| Compound | Space group | Theory | V/N [Å³ per atom] |
|---|---|---|---|
| monoclinic Ba2BiTaO6 | - | WC | 15.7 |
| Pb2ZrTiO6 (PZT 50/50) | No. 225 | GGA-PBE | 13.5 |